ordered Cd₀.₅Zn₀.₅S (Cm), [001] axis strained uniaxially by +1% by Stillinger-Weber (force field) → volume 22 Å³/atom
Sr₂ZrRuO₆ (I4/m), [100] axis strained uniaxially by +1.5% by MACE-MPA-0 (machine-learned potential) → volume 14 Å³/atom
ordered CdS₀.₂₅Se₀.₇₅ (P4/mmm) by r2SCAN → volume 22 Å³/atom
Hf₂ZrCN₂ (I4/mmm) by PBE → volume 12 Å³/atom